DFT results

| Crystal | Space group | Functional | Remark | Alloy formation enthalpy from the C2/m parent compounds CdSn2ZnTe4 and BeSn2ZnTe4 [meV atom⁻¹] |
|---|---|---|---|---|
| Zn2Sn4CdBeTe8 | P-1 | r2SCAN | doubtful: it includes the strain energy of another functional's geometry | 6.788 |